DFT results

CsRbCu4Cl4I2 (space group Pm) was studied in DSH, where its calculated minimum vertical band gap equals 5.221 eV.
CaBiSe<sub>2</sub>Br (space group C2/m, No. 12) (biaxially strained by +0.75% in the (001) plane) was studied in hybrid DFT (HSE06), where its calculated minimum vertical band gap equals 2.503 eV.
Sc<sub>2</sub>S<sub>2</sub>Se (space group Immm, No. 71) was studied in DFT (r2SCAN), where its calculated minimum vertical band gap equals 1.929 eV.
Within hybrid DFT (HSE06), Cu<sub>4</sub>P<sub>3</sub>S<sub>4</sub> (space group P-1, No. 2) is found to have a calculated minimum vertical band gap of 2.225 eV.
Within r2SCAN+D3(BJ), Hg<sub>2</sub>Mg<sub>3</sub>SSe<sub>4</sub> (space group R3m, No. 160) (uniaxially strained by +1.6% along [0001]) is found to have a calculated minimum vertical band gap of 0.507 eV.
Ba<sub>2</sub>Ag<sub>2</sub>ZnO<sub>2</sub>Se<sub>2</sub> (space group I4/mmm, No. 139) was studied in hybrid DFT (HSE06), where its calculated minimum vertical band gap equals 1.402 eV.
Within HSE06+D3, Hf<sub>2</sub>SnS<sub>4</sub>Se<sub>2</sub> (space group P3m1, No. 156) (at p = 1 GPa) is found to have a calculated minimum vertical band gap of 2.082 eV and a harmonic mean of the directional hole effective masses of 0.327 m0.
Within DFT (r2SCAN), BaMoSe<sub>4</sub> (space group I4<sub>1</sub>/a, No. 88) is found to have a calculated minimum vertical band gap of 0.873 eV.
Within GW (G₀W₀@PBE), WMoSSe<sub>3</sub> (space group P2<sub>1</sub>/m, No. 11) is found to have a calculated minimum vertical band gap of 1.655 eV.
Within vdW-DF-C09, chalcopyrite lithium indium diselenide is found to have a calculated minimum vertical band gap of 1.704 eV. In the lab, LiInSe2 (orthorhombic, Pna21) shows a band gap of 2.86 eV (direct).
K<sub>4</sub>HF<sub>3</sub> (space group Pm-3m, No. 221) was studied in GW (G₀W₀@r2SCAN), where its calculated minimum vertical band gap equals 8.576 eV.
Ti<sub>2</sub>ZrSnS<sub>8</sub> (space group P2/m, No. 10) (fixed Hf<sub>2</sub>ZrSnS<sub>8</sub> cell) was studied in hybrid DFT (HSE06), where its calculated minimum vertical band gap equals 1.142 eV.